Computed values

With r2SCAN, we obtain for an O atom (neighbours Ga at 1.85 Å (which has 4 O), Zn at 1.91 Å (5 O), Zn at 1.96 Å (4 O); 2.95 Å from the defect) at interstitial H (charge -1; as H on metal; nearest metals Ga at 1.7 Å, Zn at 1.8 Å, Ga at 2.2 Å, Zn at 3.0 Å and Ga at 3.1 Å) in amorphous gallium-zinc oxide (2:1 Ga:Zn) (remark: such values missed their lab check; a learned potential made the glass; usually not the lowest form at this charge) a ¹⁷O quadrupole coupling constant (C_Q) of 4.45 MHz and a ηQ of 0.65.

With HSE06 on r²SCAN geometries, we obtain for an O atom (bonded to 2 In and 1 Zn at 1.89 to 2.12 Å) in amorphous mixed oxide of indium, gallium and zinc in the atomic proportions 1:4:1 (defect-free, quenched sample 5) (remark: such values missed their lab check; a learned potential made the glass) a ¹⁷O quadrupole coupling constant (C_Q) of 5.07 MHz.

With r2SCAN, we obtain for an O atom (bonded to 2 In and 1 Zn; 3.80 Å from the defect) at an O vacancy (charge 0; the missing O was bonded to 3 In and 1 Zn; nearest metals In at 1.8 Å, In at 2.1 Å, Zn at 2.4 Å, In at 2.4 Å and Ga at 2.9 Å) in amorphous mixed oxide of indium, gallium and zinc in the atomic proportions 3:1:1 (remark: such values missed their lab check; a learned potential made the glass) a ¹⁷O quadrupole coupling constant (C_Q) of 5.26 MHz and a ηQ of 0.55.

Calculations on an O atom (bonded to 1 In and 3 Zn; 3.16 Å from the defect) at an O vacancy (charge +2; the missing O was bonded to 1 In and 3 Zn; nearest metals Zn at 1.8 Å, In at 2.5 Å, Zn at 2.5 Å, Zn at 2.6 Å and In at 3.3 Å) in amorphous indium-zinc oxide (1:2 In:Zn) with LAK on r²SCAN geometries (remark: such values missed their lab check; a learned potential made the glass; includes a lasting rearrangement of the glass) yield a ¹⁷O quadrupole coupling constant (C_Q) of 2.26 MHz.

Calculations on an O atom (bonded to 2 Ga and 2 Zn at 1.83 to 2.24 Å) in amorphous In-Ga-Zn oxide (In:Ga:Zn = 1:3:2) (defect-free, quenched sample 8) with HSE06 on r²SCAN geometries (remark: such values missed their lab check; a learned potential made the glass) yield a ¹⁷O quadrupole coupling constant (C_Q) of 2.80 MHz.

With LAK on r²SCAN geometries, we obtain for an O atom (bonded to 2 Ga and 1 Zn; 3.52 Å from the defect) at interstitial H (charge +1; as a hydroxyl; nearest metals Ga at 2.3 Å, Ga at 2.4 Å, In at 2.8 Å, Ga at 2.9 Å and In at 3.0 Å) in amorphous mixed oxide of indium, gallium and zinc in the atomic proportions 1:2:1 (remark: such values missed their lab check; a learned potential made the glass; includes a lasting rearrangement of the glass) a ¹⁷O quadrupole coupling constant (C_Q) of 5.36 MHz.

Calculations on an O atom (bonded to 1 In, 1 Ga and 1 Zn; 3.90 Å from the defect) at interstitial H (charge +1; as a hydroxyl; nearest metals In at 2.4 Å, In at 2.6 Å, Ga at 3.0 Å, In at 3.1 Å and In at 3.3 Å) in amorphous In-Ga-Zn oxide (In:Ga:Zn = 3:2:1) with HSE06 on r²SCAN geometries (remark: such values missed their lab check; a learned potential made the glass) yield a ¹⁷O quadrupole coupling constant (C_Q) of 4.58 MHz.

Calculations on an O atom (bonded to 1 In and 3 Zn; to 1 In and 4 Zn without the defect; 3.22 Å from the defect) at an O vacancy with one H 3.9 Å away (charge -1; as H on metal; the missing O was bonded to 1 In and 3 Zn; the metals nearest to the vacant site are Zn at 1.5 Å, Zn at 1.7 Å, Zn at 1.8 Å, Zn at 2.6 Å and Zn at 2.9 Å) in amorphous indium-zinc oxide (1:3 In:Zn) with r2SCAN (remark: such values missed their lab check; a learned potential made the glass; metals trap two of the electrons, and in HSE06 such forms are almost never as stable as charge +1) yield a ¹⁷O quadrupole coupling constant (C_Q) of -3.40 MHz and a ηQ of 0.68.